compound & case & method & remark & result \\
\hline
amorphous In-Ga-Zn oxide (In:Ga:Zn = 2:1:3) & O atom (bonded to 1 In, 1 Ga and 1 Zn; 2.20 Å from the defect) at interstitial H (charge -1; as H on metal; nearest metals Zn at 1.6 Å, Zn at 1.7 Å, Ga at 2.5 Å, Zn at 2.5 Å and Ga at 3.0 Å) & r2SCAN meta-GGA & not checked against measurements; a learned potential made the glass; usually not the lowest form at this charge; without the cell's charged background, about 0.2 eV higher per unit of positive charge; with the core hole its sign may differ & initial-state O 1s binding-energy shift (relative to its element's mean in the defect-free film) -0.45 eV; initial-state O 1s binding-energy shift (relative to the same atom without the defect) -0.26 eV \\
aluminum nitride (AlN) & Zn(Al)–H(i) complex, charge -1, spin 1/2, about Cs symmetry, nucleus: N with 4 Al at 1.87 to 1.92 Å and 1 H at 2.14 Å, 2.14 Å from the atom with the most spin & r2SCAN on HSE06 geometries & this charge is never the stable one & quadrupole coupling eQVzz/h of ¹⁴N 0.12 MHz; net spin on the atom (in its Voronoi cell) 0.055 electrons \\